We ran rev-vdW-DF2 on CH2CHCHC adsorbed on the Rh(111) surface and found that its minimum bond length from adsorbed-species carbon to surface rhodium is 1.96 Å, its length of the longest C-C bond within the adsorbed species is 1.47 Å and its length of the longest C-H bond within the adsorbed species is 1.10 Å.